{"formula": "Ti substituting for Si at the coincidence interface of tetragonal WSi2(110) with Ti-terminated TiN(111)", "case": "energetically preferred site, 0.71 nm² of interface per solute atom, 4:9 surface cells matched at 0.2°, mismatch strain of 1.2% and 0.4% taken up by TiN", "xc": "r²SCAN", "remark": "an idealized interface, with no sites tried inside the TiN", "nearest Si neighbour distance from the Ti solute [Å]": 2.59, "nearest W neighbour distance from the Ti solute [Å]": 2.64, "distance between the titanium solute and its closest titanium neighbor [Å]": 2.82, "Q_Bader(Ti solute) [e]": 1.08, "Hirshfeld magnetic moment of the Ti solute [Bohr magnetons]": 0.00, "Voronoi cell volume of the Ti solute [Å3]": 14.8}